C12H8AgAsF6N4S [P-1] by r2SCAN+rVV10 → average volume of silver atoms by Bader partitioning 20.9 Å³, average volume of carbon atoms by Bader partitioning 9.9 Å³, average volume of arsenic atoms by Bader partitioning 5.0 Å³, average volume of nitrogen atoms by Bader partitioning 12.8 Å³, average volume of hydrogen atoms by Bader partitioning 6.0 Å³, average volume of sulfur atoms by Bader partitioning 22.4 Å³
orthorhombic NpAuCsS$_3$ [Cmcm, no. 63] by r2SCAN+rVV10 → total magnetic moment per atom 0.50 μB per atom
rhombohedral SrLiSeI [R-3m, no. 166] by r2SCAN+rVV10 shifted to the HSE06 gap → static refractive index n(0) 2.02, high-frequency dielectric constant 4.10, index of refraction at 589 nm 2.10, birefringence Δn at long wavelengths 0.003, refractive-index anisotropy at 589 nm 0.002, Abbe value 19
rhombohedral NbInF$_6$ [R-3m, no. 166] by r²SCAN → V/N 17.3 Å3/atom
monoclinic UTb$_2$Cs$_3$S$_6$ [C2/m, no. 12] by r2SCAN+rVV10 → magnitude of the U spin magnetic moment with spin-orbit coupling, excluding 4f moments 2.43 μ_B, net spin magnetic moment with spin-orbit coupling, excluding 4f moments 2.90 μB per formula unit
orthorhombic In$_2$Pd$_3$Mn [Cmmm, no. 65] by r²SCAN → V/N 16.6 Å3/atom
Cu3GeF8 [C222] by r2SCAN+U → EFG tensor eigenvalue V$_{zz}$ for Ge 2.61 ×10²¹ V/m², germanium electric field gradient (EFG) asymmetry parameter 0.61, absolute value of the nuclear quadrupole coupling constant of germanium 12.4 MHz, highest pure quadrupole resonance frequency of germanium 2.00 MHz
monoclinic IrInSr$_2$O$_6$ [P2$_1$/c, no. 14] by HSE → max. abs. magnetic moment per Ir atom (within atomic spheres) 0.90 μ_B, max. abs. magnetic moment per O atom (within atomic spheres) 0.18 μ_B
cubic ThP$_2$O$_7$ by r²SCAN → shear modulus 30.1 GPa, modulus of elasticity 83.0 GPa, Poisson's ratio ν 0.38, mass density 3.72 g cm⁻³, B 114 GPa, universal anisotropy index (5G_V/G$_R$ + K$_V$/K$_R$ − 6) 0.67; vs measured: density 4.06 g/cm³ (α, cubic, powder)
tetragonal Sr$_2$SbCl [I4$_1$/amd, no. 141] by r2SCAN+rVV10 → bulk modulus B$_0$ 30 GPa
orthorhombic PtAgLi$_2$F$_8$ [Cmmm, no. 65] by r²SCAN → convex hull distance ΔE$_{hull}$ 40 meV per atom, cohesive energy 3.62 eV/atom, mass density 5.40 g cm⁻³, formation energy per atom including spin-orbit coupling -2.068 eV/atom
monoclinic Sn$_2$SrGeBr$_8$ [P2/m, no. 10] by HSE → calculated smallest direct band-gap energy E$_g$,dir 2.95 eV, calculated E$_g$ (with SOC) 2.38 eV, calculated lowest direct bandgap including spin-orbit interaction 2.89 eV